1. SnHfS2Se2 (C2/m, #12), Cl atom occupying a S lattice site (next to 3 Sn), 1 in 8: HSE06+D3(BJ) (remark: doubtful: it includes the strain energy of another functional's geometry) substitution energy 0.0 eV
2. TiBi4 (C2/c), Hf substituting for Ti, 1 in 6: r2SCAN+SOC density of states within about 0.4 eV of the Fermi level 0.673 states/eV per atom
3. Sn2SiGe2 (C2/m, #12): r2SCAN+rVV10 (remark: doubtful: it includes the strain energy of another functional's geometry) energy of formation 0.3 eV/atom
4. Mo2Hf2C3 (001) (C2/m, #12), 15.6 Å film: HSE12s (remark: doubtful: it includes the strain energy of another functional's geometry) surface energy 2.4 J/m2